| crystal | space group | system | method | bulk modulus B_0 [GPa] |
|---|---|---|---|---|
| Zr2LaNaO6 | R3 | - | PBEsol | 138 |
| Ni3YSi2 | P6/mmm | - | MACE-MPA-0 (machine-learned potential) | 142 |
| Ti2Sc2O7 | Fd-3m | - | rigid-ion Morse (force field) | 184 |
| VNa3SSe3 | R3m | - | r2SCAN | 9 |
| MnCo2PtNi4 | P4/mmm | - | PBEsol | 211 |
| Cd3Hg2S4Te | Imm2 | - | PET-OMat-S (machine-learned potential) | 47 |
| Cu2SnTe3 | Cmc21 | - | PET-MAD-S 1.6 (machine-learned potential) | 49 |
| PbTiMg2 | P4/mmm | on the lattice of Mg2TiHg | SG4 | 89 |
| Cu3Ag2Ru | P3m1 | - | MACE-MPA-0 (machine-learned potential) | 126 |
| Ni2RhTa | P4/mmm | - | HSE06 | 257 |
| Ir2NiSi2 | P-3m1 | - | r2SCAN | 231 |
| ZnPbHg6S8 | Pm | - | PET-OMAD-S (machine-learned potential) | 55 |
| Rb2K2HgP2 | R-3m | - | r2SCAN | 17 |
| ZnCdCa2O2S2 | P3m1 | - | rVV10 | 71 |
| GaAlMg5Ca | C2/c | - | r2SCAN | 41 |
| FeSi5 | I4/mcm | - | PBEsol | 147 |
| MoW4Ta5 | P4/mmm | - | PET-MAD-S 1.6 (machine-learned potential) | 185 |
| LiGeBiS3 | P3m1 | - | HSE06 | 45 |
| Ag3Mn | Pm-3m | on the lattice of MnPt3 | r2SCAN | 195 |
| Hg3ZnMg2Sr2Si4 | Cm | on the lattice of Sr2Mg2ZnCu3Si4 | r2SCAN | 111 |
| Cu4CoHf | F-43m | - | MACE-MPA-0 (machine-learned potential) | 155 |
| Ag5Pt3 | Cmmm | - | PBEsol | 169 |
| Sn2Be2P3Sb | C2 | - | vdW-DF2 | 56 |
| GaScY2N4 | Cmmm | - | PBEsol | 173 |
| LaCuP | P63/mmc | - | r2SCAN | 102 |
| SnCr2CdO6 | R3 | - | SevenNet-0 (machine-learned potential) | 155 |
| Ga2CuBa | Cmcm | - | PBEsol | 53 |
| GdC2 | C2/m | - | r2SCAN | 113 |
| La2CdZnSb2O2 | P-4m2 | - | PBEsol | 65 |
| Al4In2As3P3 | P3m1 | - | r2SCAN | 76 |
| VMoS3Se | Pm | - | r²SCAN+rVV10 | 53 |
| RbGeBiI6 | P312 | - | PBEsol | 9 |